Simulation summary

optB88-vdW//rev-vdW-DF2 gives adsorbed CH₂CCH₂ on Ir(111) (remark: the same calculation in rev-vdW-DF2 missed its lab check) an adsorbate binding energy (negative = attractive) of -2.51 eV and a formation energy (reference species: CH₄(g), H₂(g)) of 2.13 eV. r2SCAN + a Boltzmann-Landauer line model predicts that a polycrystalline fluorite NiSi2 interconnect line with a 1 nm nonconducting liner (trench AR 2, 295 K, non-specular walls, grains one line-width long) (remark: not checked against measurements; some of the line model's inputs missed their lab checks; the comparison may favor copper; the grain boundaries' resistance may not be converged) has a resistance ratio to a Cu line with a 2 nm liner in a 10 nm wide trench of 4.47, a resistance ratio to a Cu line with a 2 nm liner in a 20 nm wide trench of 6.00 and a resistance ratio to a Cu line with a 2 nm liner in a 50 nm wide trench of 6.77.